{"compound": "monoclinic Sn2SrBa2Sb4", "space_group": "C2/m", "system": "germanium substitutional on antimony (Ge_{Sb}) (7-fold site), 1 in 16", "method": "GGA-PBEsol", "density of electronic states g(E) within roughly 0.4 eV on either side of the Fermi level [states/eV per atom]": 0.344}
{"compound": "tetragonal Mg2Si", "space_group": "P4/nmm", "system": "neutral oxygen at an interstitial site (O_{i}), 24-atom cell", "method": "rSCAN", "density of electronic states g(E) within roughly 0.4 eV on either side of the Fermi level [states/eV per atom]": 0.201}
{"compound": "monoclinic GaAl7Co2Rh2Ir4", "space_group": "C2/m", "system": "close pair", "method": "GGA-PBEsol", "remark": "doubtful", "density of electronic states g(E) within roughly 0.4 eV on either side of the Fermi level [states/eV per atom]": 0.387}
{"compound": "trigonal Pd2PtHfTe8", "space_group": "P3m1", "method": "MS-B86bl", "density of electronic states g(E) within roughly 0.4 eV on either side of the Fermi level [states/eV per atom]": 0.408}